r2SCAN predicts that an N vacancy with added H near the interface of Si3N4 on the polar faces of GaN (1.4 Å into the GaN from interface 1, the Ga face, (0001), of GaN against Si3N4) (remark: one site in one model; the defect moves or rebonds away from this site; the passivant doesn't stay bonded at the defect; its depth differs with its charge; not checked against measurements) has a binding energy (positive if bound) relative to interstitial H 4.9 Å into the GaN (Fermi level at the CBM of GaN) of 1.76 eV.